At the transition-state theory on ωB97M-V//r2SCAN+rVV10 level, the reaction [C6H5N]H* + ZnEt2 → [C6H5N]ZnEt* + C2H6 (ZnEt2 = diethylzinc) at a full inhibitor layer of aniline (bound by aniline + OH* → C6H6N* + H2O; 4.2 per nm²) on amorphous HfO2 with 6.7 OH per nm² (1.19 nm² cell, gas at 10 Pa) (remark: not checked against measurements; one patch of a glass that a learned potential made; with estimated vibrations) shows a common logarithm of the net per-site reaction rate in s⁻¹ at 150 °C, competition from other reactions ignored of -16.4, a common logarithm of the net per-site reaction rate in s⁻¹ at 250 °C, competition from other reactions ignored of -13.6 and a common logarithm of the net per-site reaction rate in s⁻¹ at 350 °C, competition from other reactions ignored of -11.7.